Simulation summary

Compound; Symmetry; Method; Result
K3HSe2O8; C2/c; r²SCAN; "density-of-states mass of conduction electrons 0.60 mₑ; conduction band effective density of states Nc at 300 K 1.2e+19 cm⁻³; E_CB2 − E_CB1 0.91 eV; hole effective mass mp* 5.4 mₑ; hole density-of-states effective mass 6.9 mₑ; effective valence band density of states (300 K) 4.6e+20 cm⁻³"
SrNiCoF6; P-31c; r2SCAN+U; "density-of-states mass of conduction electrons 37 mₑ; conduction band effective density of states Nc at 300 K 5.7e+21 cm⁻³; energy separation to the next conduction band of the same spin 0.00 eV; energy distance to the bottom of the conduction band of opposite spin 0.47 eV; hole density-of-states effective mass 34 mₑ; effective valence band density of states (300 K) 5e+21 cm⁻³"
Ba2LaMoO6; C2/m; r2SCAN+U; "density-of-states mass of conduction electrons 2.0 mₑ; conduction band effective density of states Nc at 300 K 6.9e+19 cm⁻³; energy separation to the next conduction band of the same spin 0.18 eV; hole effective mass mp* 5.8 mₑ; hole density-of-states effective mass 8.3 mₑ; effective valence band density of states (300 K) 6e+20 cm⁻³"
SiO2; C2/m; r²SCAN; "density-of-states mass of conduction electrons 0.64 mₑ; conduction band effective density of states Nc at 300 K 1.3e+19 cm⁻³; E_CB2 − E_CB1 1.48 eV; hole effective mass mp* 11 mₑ; hole density-of-states effective mass 11 mₑ; effective valence band density of states (300 K) 9.4e+20 cm⁻³"
TiTa3(PO4)6; P1; r2SCAN+U; "density-of-states mass of conduction electrons 8.0 mₑ; conduction band effective density of states Nc at 300 K 5.7e+20 cm⁻³; energy separation to the next conduction band of the same spin 0.01 eV; energy distance to the bottom of the conduction band of opposite spin 0.01 eV; hole density-of-states effective mass 15 mₑ; effective valence band density of states (300 K) 1.5e+21 cm⁻³"
CuMg31O32; Pm-3m; r²SCAN; "density-of-states mass of conduction electrons 9.9 mₑ; conduction band effective density of states Nc at 300 K 7.9e+20 cm⁻³; energy separation to the next conduction band of the same spin 3.26 eV; energy distance to the bottom of the conduction band of opposite spin 3.25 eV; hole effective mass mp* 38 mₑ; hole density-of-states effective mass 7.8 mₑ"
CrO(PO4); P-1; r2SCAN+U; "density-of-states mass of conduction electrons 29 mₑ; conduction band effective density of states Nc at 300 K 3.9e+21 cm⁻³; energy separation to the next conduction band of the same spin 0.00 eV; hole effective mass mp* 8.5 mₑ; hole density-of-states effective mass 14 mₑ; effective valence band density of states (300 K) 1.3e+21 cm⁻³"
MnNpI6; P-31m; r2SCAN+U+rVV10; "density-of-states mass of conduction electrons 7.1 mₑ; conduction band effective density of states Nc at 300 K 4.8e+20 cm⁻³; energy separation to the next conduction band of the same spin 0.02 eV; hole effective mass mp* 5.8 mₑ; hole density-of-states effective mass 8.9 mₑ; effective valence band density of states (300 K) 6.6e+20 cm⁻³"
Cs3CrO4; C2; r2SCAN+U; "density-of-states mass of conduction electrons 9.2 mₑ; conduction band effective density of states Nc at 300 K 7e+20 cm⁻³; energy separation to the next conduction band of the same spin 1.17 eV; energy distance to the bottom of the conduction band of opposite spin 0.80 eV; hole effective mass mp* 7.2 mₑ; hole density-of-states effective mass 3.7 mₑ"
Rb2Pr2PaSe6; C2/m; r2SCAN+rVV10; "density-of-states mass of conduction electrons 1.2 mₑ; conduction band effective density of states Nc at 300 K 3.5e+19 cm⁻³; energy separation to the next conduction band of the same spin 0.01 eV; energy distance to the bottom of the conduction band of opposite spin 0.08 eV; hole density-of-states effective mass 11 mₑ; effective valence band density of states (300 K) 9.6e+20 cm⁻³"
YWB4; Pbam; r²SCAN; "density-of-states mass of conduction electrons 1.6 mₑ; conduction band effective density of states Nc at 300 K 5.2e+19 cm⁻³; E_CB2 − E_CB1 0.06 eV; hole effective mass mp* 0.38 mₑ; hole density-of-states effective mass 1.2 mₑ; effective valence band density of states (300 K) 3.3e+19 cm⁻³"
Cu3NbTe3S; R3m; r2SCAN+rVV10; "density-of-states mass of conduction electrons 2.3 mₑ; conduction band effective density of states Nc at 300 K 9e+19 cm⁻³; E_CB2 − E_CB1 0.38 eV; hole effective mass mp* 0.43 mₑ; hole density-of-states effective mass 0.43 mₑ; effective valence band density of states (300 K) 7e+18 cm⁻³"
FeSc2NpO8; Cmmm; r2SCAN+U; "density-of-states mass of conduction electrons 23 mₑ; conduction band effective density of states Nc at 300 K 2.7e+21 cm⁻³; energy separation to the next conduction band of the same spin 0.02 eV; hole effective mass mp* 3.2 mₑ; hole density-of-states effective mass 3.8 mₑ; effective valence band density of states (300 K) 1.8e+20 cm⁻³"
Li8NbO6; P-1; r²SCAN; "density-of-states mass of conduction electrons 7.4 mₑ; conduction band effective density of states Nc at 300 K 5e+20 cm⁻³; energy separation to the next conduction band of the same spin 0.17 eV; hole effective mass mp* 16 mₑ; hole density-of-states effective mass 12 mₑ; effective valence band density of states (300 K) 1e+21 cm⁻³"
Cd2B2O5; P-1; r²SCAN; "density-of-states mass of conduction electrons 0.44 mₑ; conduction band effective density of states Nc at 300 K 7.3e+18 cm⁻³; E_CB2 − E_CB1 1.77 eV; hole effective mass mp* 5.0 mₑ; hole density-of-states effective mass 10 mₑ; effective valence band density of states (300 K) 8.3e+20 cm⁻³"
TlMn2SbCl8; C2/m; r2SCAN+U+rVV10; "density-of-states mass of conduction electrons 1.1 mₑ; conduction band effective density of states Nc at 300 K 3e+19 cm⁻³; energy separation to the next conduction band of the same spin 0.13 eV; hole effective mass mp* 2.1 mₑ; hole density-of-states effective mass 2.3 mₑ; effective valence band density of states (300 K) 8.9e+19 cm⁻³"
AgTaF6; P-31c; r²SCAN; "density-of-states mass of conduction electrons 7.3 mₑ; conduction band effective density of states Nc at 300 K 4.9e+20 cm⁻³; E_CB2 − E_CB1 0.00 eV; hole effective mass mp* 9.8 mₑ; hole density-of-states effective mass 18 mₑ; effective valence band density of states (300 K) 1.9e+21 cm⁻³"
Li2LaBiSe4; P2/m; r2SCAN+rVV10; "density-of-states mass of conduction electrons 0.56 mₑ; conduction band effective density of states Nc at 300 K 1.1e+19 cm⁻³; E_CB2 − E_CB1 0.65 eV; hole effective mass mp* 0.39 mₑ; hole density-of-states effective mass 0.47 mₑ; effective valence band density of states (300 K) 8.1e+18 cm⁻³"
CsH2BrF8; C2/m; r²SCAN; "density-of-states mass of conduction electrons 13 mₑ; conduction band effective density of states Nc at 300 K 1.1e+21 cm⁻³; E_CB2 − E_CB1 0.26 eV; hole effective mass mp* 9.4 mₑ; hole density-of-states effective mass 16 mₑ; effective valence band density of states (300 K) 1.6e+21 cm⁻³"
CsAg2NbBr8; P-1; r2SCAN+rVV10; "density-of-states mass of conduction electrons 1.3 mₑ; conduction band effective density of states Nc at 300 K 3.8e+19 cm⁻³; E_CB2 − E_CB1 0.23 eV; hole effective mass mp* 1.0 mₑ; hole density-of-states effective mass 1.8 mₑ; effective valence band density of states (300 K) 6.1e+19 cm⁻³"
K2Ho2PaS6; C2/m; r2SCAN+rVV10; "density-of-states mass of conduction electrons 1.7 mₑ; conduction band effective density of states Nc at 300 K 5.4e+19 cm⁻³; energy separation to the next conduction band of the same spin 0.06 eV; energy distance to the bottom of the conduction band of opposite spin 0.11 eV; hole effective mass mp* 48 mₑ; hole density-of-states effective mass 11 mₑ"
C12H12N8NiO; P-1; r2SCAN+rVV10; "density-of-states mass of conduction electrons 6.7 mₑ; conduction band effective density of states Nc at 300 K 4.4e+20 cm⁻³; energy separation to the next conduction band of the same spin 0.14 eV; energy distance to the bottom of the conduction band of opposite spin 0.32 eV; hole density-of-states effective mass 17 mₑ; effective valence band density of states (300 K) 1.8e+21 cm⁻³"
C5H7Cl2N5O; Pnma; r2SCAN+rVV10; "density-of-states mass of conduction electrons 7.1 mₑ; conduction band effective density of states Nc at 300 K 4.7e+20 cm⁻³; E_CB2 − E_CB1 0.00 eV; hole effective mass mp* 4.2 mₑ; hole density-of-states effective mass 9.2 mₑ; effective valence band density of states (300 K) 7e+20 cm⁻³"
Mg2NbVO6; R3; r2SCAN+U; "density-of-states mass of conduction electrons 12 mₑ; conduction band effective density of states Nc at 300 K 1.1e+21 cm⁻³; energy separation to the next conduction band of the same spin 0.40 eV; hole effective mass mp* 5.7 mₑ; hole density-of-states effective mass 8.6 mₑ; effective valence band density of states (300 K) 6.3e+20 cm⁻³"